DFT results

crystal, symmetry, functional, remark, formation energy from the elements [eV/atom]
TiTaNbMn3, "I4/mmm, tetragonal", MACE-MPA-0 (machine-learned potential), -, -0.26
Sn4S5, "I4/m, tetragonal", DFT (PBEsol), -, -0.43
K2BC3N3, "Fdd2, orthorhombic", DFT (PBEsol), -, -0.20
MgZnCdHgTe4, "I-4, tetragonal", SCAN+rVV10, -, -0.49
Ga4BiSb3S8, "R-3m, rhombohedral", DFT (PBEsol), -, -0.31
Pt6Ga8Ge, R-3, PET-OMAD-S (machine-learned potential), -, -0.56
Sc2Ni, "Fd-3m, cubic", DFT (PBEsol), -, -0.36
HfTa5Mn6, "Cmmm, orthorhombic", r2SCAN meta-GGA, doubtful: it includes the strain energy of another functional's geometry, -0.11
Sn3AsTe2, "C2/m, monoclinic", HSE06 hybrid DFT, doubtful: it includes the strain energy of another functional's geometry, -0.14
Ir3Si2, "P-3m1, trigonal", r2SCAN-L, doubtful: it includes the strain energy of another functional's geometry, -0.56
AgAuAl2O4, "P-6m2, hexagonal", vdW-DF-C09, doubtful: it includes the strain energy of another functional's geometry, -2.09
Al4Se3S3, Cm, r2SCAN+rVV10, -, -1.13
Y8FeSb3TeSe3, "C2/m, monoclinic", DFT (PBEsol), -, -1.21
Ga2Al2P3Sb, P3m1, r2SCAN meta-GGA, -, -0.48
CaZn7O8, P3m1, MACE-MPA-0 (machine-learned potential), -, -1.73
Ag3BrI2, "Imm2, orthorhombic", PET-OMAD-S (machine-learned potential), -, -0.32